## product complex of the gas-phase reaction Hf(CH3O)(MeCp)2(CH3) + C6H5OH → Hf(OC6H5)(MeCp)2(CH3) + CH3OH, singlet; second reactant: a molecular model of a phenolic hydroxyl; surface modeled: an oxidised carbon mask, or a resist
r2SCAN-D4//ωB97X-D3(BJ) results
remark: not checked against measurements
enthalpy minus the summed enthalpies of the isolated reactants, all at 298 K: -40.3 kJ/mol

## MoOF3···CH3F product complex formed by gas-phase abstraction from MoOF4 by CH3, doublet
PW6B95-D3(BJ)//ωB97X-D3(BJ) results
remark: not checked against measurements
enthalpy minus the summed enthalpies of the isolated reactants, all at 298 K: -106.7 kJ/mol